## amorphous SiO₂ with 4.1×10¹⁴ OH/cm², reaction O-H* + O-Cu(dmap)* → (O)2Cu* + Hdmap (later ligand exchange; following O-H* + Cu(dmap)2 → O-Cu(dmap)* + Hdmap; the grafted Cu is bonded to one O of the surface; dmap = 1-dimethylamino-2-propoxo), lateral cell area of 1.45 nm²
r2SCAN+rVV10 results
remark: this method missed its lab check on barriers; may be largely strain; one patch of a glass that a learned potential made
Ea from the start of the path: 0.20 eV
reverse activation barrier measured from the adsorbed final state: 0.38 eV
effective energy barrier including the desorption step (largest climb from any state to any later state): 2.83 eV